DFT results

Compound  Space group  Theory  Work function [eV]
Sr3YbO4(2 1 1)  Pm-3m, #221  r²SCAN  2.5